crystal	space group	system	method	density of states within about 0.2 eV of the Fermi level [states/eV per atom]
FeB-type TiSi	Pnma	(010) surface, 7.2 Å film	RPBE	0.647
Li2PdIn	F-43m	(110) surface, 6.7 Å film	DFT-PBEsol	0.514